Computed values

crystal & symmetry & case & functional & remark & surface energy [J/m²] \\
\hline
(1 0 0) Sn2Pb3SSe4 surface & #139 & 8.5 Å film & r2SCAN & - & 0.22 \\
Mg2Zn2S3Te & Cm & (010) surface, 8.0 Å film & HSE06 & - & 0.35 \\
Zn3SeTe2 & Cc & (010) surface, 18.8 Å film & PET-OMat-S (machine-learned potential) & - & 0.26 \\
(0 1 0) CoVGe surface & #62 & 3.6 Å film & HSE06 & doubtful: it includes the strain energy of another functional's geometry & 2.21 \\
(1 1 0) magnesium acetylide surface & #136 & 13.9 Å film & PBEsol & - & 0.80 \\
(1 0 0) AlCaSi surface & #109 & 4.2 Å film & BEEF-vdW & doubtful: it includes the strain energy of another functional's geometry & 0.92 \\
(0001) Ir3La8 surface & #148 & 12.2 Å film & r2SCAN & - & 0.80 \\
(1 0 0) Ga2AuPdCa surface & #129 & 8.4 Å film & HSE06 & doubtful: it includes the strain energy of another functional's geometry & 1.00 \\
(1 0 0) Li2RbF3 surface & #71 & 7.7 Å film & r2SCAN & - & 0.48 \\
(10-10) Pt6FeV2 surface & #189 & 6.4 Å film & PBEsol & not the ground state & 2.42 \\
MgZn2O3 & P-3m1 & (11-20) surface, 9.0 Å film & r2SCAN & - & 1.94 \\
(11-20) PbCoO6At surface & #149 & 5.2 Å film & r2SCAN+rVV10 & doubtful: it includes the strain energy of another functional's geometry & 0.74 \\